According to rev-vdW-DF2, the reaction Ru(CO)4* + O* → Ru(CO)3* + CO2* on Ru(0001) (remark: this method puts whole depositions too far uphill) has a Δ_rE for separately adsorbed species of 0.90 eV.